compound; case; functional; remark; result
wurtzite GaN with Sc on 33.3% of the cation sites; stress-free, one quasi-random Ga32Sc16N48 cell, uniform polarization reversal through the layered hexagonal structure; HSE06 on r²SCAN+rVV10 geometries; not checked against measurements; polarization reversal barrier 209.0 meV per formula unit
polar o-Hf0.5Zr0.5O2 with 6.25% of the cations replaced by Y and 1.56% of the O sites left vacant as compensation; (111) film, -2% biaxial strain, Hf15Zr15Y2O63 SQS cell, homogeneous polarization switching with polar and spacer layers interchanged; DFT (PBEsol); not checked against measurements; "polarization reversal barrier 42.0 meV per formula unit; energy of the polarization-reversed state with respect to the starting state, for a fixed dopant arrangement 20.1 meV per formula unit; c-axis spontaneous polarization, half the polarization change on switching 53.0 μC/cm2"
wurtzite Al0.75Sc0.25N with substitutional Zn on 18.8% of cations, charge-compensated by N vacancies on 6.25% of the N sublattice; zero external stress, single Al27Sc12Zn9N45 SQS cell, concerted ferroelectric switching via layered hexagonal geometry; r²SCAN+rVV10; not checked against measurements; "polarization reversal barrier 62.2 meV per formula unit; energy of the polarization-reversed state with respect to the starting state, for a fixed dopant arrangement -6.7 meV per formula unit"
Pca2₁ ZrO2 with Gd on 6.25% and Nb on 6.25% of the cation sites; no applied stress, one quasirandom Zr28Gd2Nb2O64 supercell, single-domain homogeneous reversal, Pbcm-mediated, O crossing from one side of the cation planes to the other; r2SCAN meta-GGA; not checked against measurements; "polarization reversal barrier 132.4 meV per formula unit; energy of the polarization-reversed state with respect to the starting state, for a fixed dopant arrangement 1.0 meV per formula unit; c-axis spontaneous polarization, half the polarization change on switching 68.1 μC/cm2"
wurtzite AlN alloyed with Ca and Ti at 8.33% and 8.33% of the cation sites, respectively; 0 GPa, one Al40Ca4Ti4N48 quasirandom supercell, lowest of the unconstrained ferroelectric switching paths found, 48 formula units; r2SCAN meta-GGA; not checked against measurements; polarization reversal barrier 76.4 meV per formula unit
wurtzite AlN with Sc on 27.1% of the cation sites; (0001) film at 0% biaxial strain, one quasi-random Al35Sc13N48 cell, uniform polarization reversal through the layered hexagonal structure; DFT (PBEsol); not checked against measurements; "polarization reversal barrier 231.1 meV per formula unit; energy of the polarization-reversed state with respect to the starting state, for a fixed dopant arrangement 2.6 meV per formula unit"
wurtzite-structure Ga0.75Sc0.25N with 8.33% of its cation sites occupied by Al; zero external stress, single Ga32Sc12Al4N48 SQS cell, concerted ferroelectric switching via layered hexagonal geometry; HSE06 on r²SCAN+rVV10 geometries; not checked against measurements; polarization reversal barrier 261.1 meV per formula unit
wurtzite-structure GaN with 33.3% of its cation sites occupied by La; uniform switching path through layered-hexagonal, (0001) film, ε_biax = +1%, one quasirandom Ga32La16N48 cell; r2SCAN meta-GGA; not checked against measurements; "polarization reversal barrier 281.7 meV per formula unit; energy of the polarization-reversed state with respect to the starting state, for a fixed dopant arrangement 5.3 meV per formula unit; c-axis spontaneous polarization, half the polarization change on switching 105.3 μC/cm2"
orthorhombic Pca2₁ HfO2; (011) film, equibiaxial strain +3%, lowest known unconstrained path from this search for polarization switching in 32 f.u.; r2SCAN meta-GGA; not checked against measurements; polarization reversal barrier 26.0 meV per formula unit
Pca2₁ HfO2 with Sc on 12.5% and Nb on 12.5% of the cation sites; fully relaxed at zero stress, one Hf24Sc4Nb4O64 special quasirandom structure, uniform switching path that exchanges the polar and spacer layers; DFT-LDA; not checked against measurements; "polarization reversal barrier 116.2 meV per formula unit; energy of the polarization-reversed state with respect to the starting state, for a fixed dopant arrangement 2.6 meV per formula unit; c-axis spontaneous polarization, half the polarization change on switching 58.2 μC/cm2"
polar orthorhombic (space group No. 29, Pca2_1) ZrO2 containing Ta on 12.5% of cation sites and compensating cation-site vacancies on 3.12% of cation sites; zero pressure, single Zr27Ta4O64 SQS realization, uniform (no nucleation or domain walls) switching through the tetragonal phase; HSE06 on r²SCAN+rVV10 geometries; not checked against measurements; polarization reversal barrier 35.5 meV per formula unit
polar o-HfO2 with 6.25% of the cations replaced by Pb and 3.12% of the O sites left vacant as compensation; 0 GPa, one Hf30Pb2O62 quasirandom supercell, lowest of the unconstrained ferroelectric switching paths found, 32 formula units; HSE06 on r²SCAN+rVV10 geometries; not checked against measurements; polarization reversal barrier 41.3 meV per formula unit
polar o-Hf0.5Zr0.5O2 with 3.12% of the cations replaced by Ca and 1.56% of the O sites left vacant as compensation; (111) layer under equibiaxial strain of +1%, one Zr16Hf15CaO63 special quasi-random cell, domain-wall-free polarization reversal through the tetragonal phase; DFT-LDA; not checked against measurements; "polarization reversal barrier 35.0 meV per formula unit; energy of the polarization-reversed state with respect to the starting state, for a fixed dopant arrangement 12.5 meV per formula unit; c-axis spontaneous polarization, half the polarization change on switching 49.3 μC/cm2"
polar Pca2₁ phase of HfO2 with 12.5 cat.% Sn; 0 GPa, one Hf28Sn4O64 quasirandom supercell, lowest of the unconstrained ferroelectric switching paths found, 32 formula units; DFT (PBEsol); "not checked against measurements; the saddle is unconfirmed"; polarization reversal barrier 47.7 meV per formula unit
orthorhombic Pca2₁ ZrO2; (001) film, equibiaxial strain +3%, lowest known unconstrained path from this search for polarization switching in 32 f.u.; DFT-LDA; "not checked against measurements; the path passes a structure below both polar states; its saddle is one of uniform reversal"; polarization reversal barrier 20.8 meV per formula unit
wurtzite GaN with Zn on 16.7% of the cation sites and Si on 16.7% of the cation sites; stress-free, one quasi-random Ga32Zn8Si8N48 cell, uniform polarization reversal through the layered hexagonal structure; DFT (PBEsol); not checked against measurements; "polarization reversal barrier 450.0 meV per formula unit; energy of the polarization-reversed state with respect to the starting state, for a fixed dopant arrangement 1.6 meV per formula unit; c-axis spontaneous polarization, half the polarization change on switching 136.9 μC/cm2"
wurtzite GaN alloyed with Zn and Si at 4.17% and 4.17% of the cation sites, respectively; zero external stress, single Ga44Zn2Si2N48 SQS cell, concerted ferroelectric switching via layered hexagonal geometry; r²SCAN+rVV10; not checked against measurements; "polarization reversal barrier 486.5 meV per formula unit; energy of the polarization-reversed state with respect to the starting state, for a fixed dopant arrangement 0.1 meV per formula unit; c-axis spontaneous polarization, half the polarization change on switching 135.0 μC/cm2"
wurtzite-structure Al0.75Sc0.25N with 8.33% of its cation sites occupied by B; uniform switching path through layered-hexagonal, (0001) film, ε_biax = -1%, one quasirandom Al32Sc12B4N48 cell; DFT-LDA; not checked against measurements; "polarization reversal barrier 220.4 meV per formula unit; energy of the polarization-reversed state with respect to the starting state, for a fixed dopant arrangement 5.6 meV per formula unit"
wurtzite Al0.83Sc0.17N with In on 12.5% of the cation sites; stress-free, one quasi-random Al34Sc8In6N48 cell, lowest unconstrained path found for polarization reversal in 48 formula units; DFT-LDA; not checked against measurements; polarization reversal barrier 76.9 meV per formula unit
wurtzite-structure AlN with 8.33% of its cation sites occupied by In; uniform switching path through layered-hexagonal, (0001) film, ε_biax = +2%, one quasirandom Al44In4N48 cell; DFT-LDA; not checked against measurements; "polarization reversal barrier 300.0 meV per formula unit; energy of the polarization-reversed state with respect to the starting state, for a fixed dopant arrangement 0.0 meV per formula unit; c-axis spontaneous polarization, half the polarization change on switching 124.2 μC/cm2"
w-AlN; (0001) film with εxx = εyy = -3% in the film plane, all dipoles reversed together via the layered hexagonal structure; HSE06 on r²SCAN+rVV10 geometries; not checked against measurements; polarization reversal barrier 700.5 meV per formula unit
polar o-HfO2 with 3.12% of the cations replaced by Ba and 1.56% of the O sites left vacant as compensation; (111) film, +3% biaxial strain, one Hf31BaO63 SQS, lowest-barrier unconstrained switching path found, 32 f.u.; HSE06 on r²SCAN+rVV10 geometries; "not checked against measurements; the path passes a structure below both polar states"; polarization reversal barrier 16.9 meV per formula unit
Pca2_1 HfO2:(Al,Gd) with 3.12% Al and 3.12% Gd on the cation sublattice and 1.56% charge-compensating V_O on the O sublattice; fully relaxed at zero stress, one Hf30AlGdO63 special quasirandom structure, uniform switching path that exchanges the polar and spacer layers; DFT (PBEsol); "not checked against measurements; another path to the same state is lower"; polarization reversal barrier 80.2 meV per formula unit
wurtzite-structure ZnO with 33.3% of its cation sites occupied by Mg; (0001) film, -2% biaxial strain, one Zn32Mg16O48 SQS, lowest-barrier unconstrained switching path found, 48 f.u.; DFT (PBEsol); not checked against measurements; polarization reversal barrier 59.7 meV per formula unit